The (101) face of terbium zirconium telluride (TbZr₂Te₄) (C2/m) was studied in PET-MAD, where its MLIP molecular adsorption energy of NH₃ (MLIP-relaxed structures) equals -1.09 eV.

Within PET-MAD, the (101̄2) face of calcium arsenide (Ca₅As₃) (P6₃/mcm) is found to have a MLIP molecular adsorption energy of NH₃ (MLIP-relaxed structures) of -0.96 eV.